Computed values

We ran MACE-MPA-0 (machine-learned potential) on Y2PtAl3 [R-3m] and found that its elastic constant C44 is 60.45 GPa, its Poisson's ratio (Hill average) is 0.241, its longitudinal speed of sound in a polycrystal is 5.149 km/s, its transverse speed of sound in a polycrystal is 3.006 km/s and its elastic Debye temperature is 368.7 K.
We ran GGA-PBEsol on In3P2As [Pmn2_1, no. 31] and found that its shear modulus (Hill average) is 30.32 GPa, its Young's modulus (Hill average) is 78.39 GPa, its Poisson's ratio (Hill average) is 0.293, its Vickers hardness (empirical estimate) is 4.579 GPa, its longitudinal speed of sound in a polycrystal is 4.516 km/s and its transverse speed of sound in a polycrystal is 2.446 km/s.
We ran SevenNet-0 (machine-learned potential) on Al3CuNi2 [Imma, no. 74] and found that its transverse speed of sound in a polycrystal is 2.835 km/s and its elastic Debye temperature is 388.7 K.
We ran PET-OMat-S (machine-learned potential) on Al4P3As [P-4m2] (+1.6% uniaxial strain along [100]) and found that its mean lattice thermal conductivity at 300 K is 42.96 W/(m K), its lattice thermal conductivity across the c axis at 300 K is 49.62 W/(m K), its lattice thermal conductivity along the c axis at 300 K is 29.66 W/(m K) and its mean lattice thermal conductivity at 300 K with a single isotope of each element is 42.96 W/(m K).